Task: estimate the r²SCAN result for cubic potassium borohydride in F-43m, no. 216 (+1% uniaxial strain parallel to [110]) (remark: doubtful).
Answer: mean electron effective mass 0.65 m_e

Task: estimate the rVV10 result for ordered Sn0.5Ge0.5S0.5Se0.5 in Pm, no. 6 (+3% (001) biaxial strain, out-of-plane dimension fixed).
Answer: hole mass (harmonic mean over directions) 0.452 m_e, energy relative to the unstrained cell 10.96 meV/atom and mean in-plane stress, positive in tension 2.122 GPa